DFT results

* rhombohedral NaAgBr2 [R-3m]: DFT (r2SCAN) shear modulus 11 GPa, E-modulus 30 GPa
* orthorhombic PtPb2 [Pnnm]: DFT (r2SCAN) shear modulus 18 GPa, E-modulus 48 GPa